We ran r2SCAN+rVV10 on the reaction Sn-O-H* + LaCp3 → Sn-O-La(C5H5)2* + CpH (next cycle's ligand exchange; following O-H* + SnCl4 → O-SnCl3* + HCl and then O-SnCl3* + H2O → O-SnCl2(OH)* + HCl and then O-SnCl2(OH)* + H2O → O-SnCl(OH)2* + HCl and then O-SnCl(OH)2* + H2O → O-Sn(OH)3* + HCl; the grafted Sn is bonded to one O and one OH of the surface) on α-cristobalite SiO$_{2}$(101) surface with 4.9 single silanol groups/nm² (in-plane supercell area of 1.63 nm²) (remark: the starting surface has a lower form) and found that its length of the new La-O bond in the product is 2.16 Å.